DFT results

Rhodium on the silicon site (Rh_Si) in TaSi2 (tantalum disilicide) (#151) (1/18 substitution) was studied in DFT (r2SCAN), where its energy of substitution equals 0.87 eV.
Dy substituting for Y in YZr11 (P6/mmm) (1 in 4) was studied in PET-OMat-S (machine-learned potential), where its energy of substitution equals 0.00 eV.
Within PET-MAD-S 1.6 (machine-learned potential), germanium on the indium site (Ge_In) (site 2 of 3) in Ag2In5 (#139) (1/25 substitution) is found to have an energy of substitution of 0.55 eV.
Within PET-MAD-S 1.6 (machine-learned potential), tellurium on the antimony site (Te_Sb) in ordered ScAs0.5Sb0.5 (#166) (1/7 substitution) is found to have an energy of substitution of -0.95 eV.
Tantalum on the yttrium site (Ta_Y) (15-fold site) in Y2Co12P7 (#174) (1/4 substitution) was studied in PET-OMat-S (machine-learned potential), where its energy of substitution equals 1.68 eV.
Tungsten on the molybdenum site (W_Mo) in Ti2MoPd (#123) (1/8 substitution) was studied in vdW-DF2 (remark: doubtful: it includes the strain energy of another functional's geometry), where its energy of substitution equals 0.28 eV.
Within hybrid DFT (HSE06), Ta substituting for Co in Heusler MnCo2Si (Fm-3m) (1 in 16) (remark: doubtful: it includes the strain energy of another functional's geometry) is found to have an energy of substitution of 2.56 eV.
Fe substituting for Co in Heusler TiCo2Al (Fm-3m) (1 in 16) was studied in DFT (r2SCAN) (remark: doubtful: it includes the strain energy of another functional's geometry), where its energy of substitution equals 0.60 eV.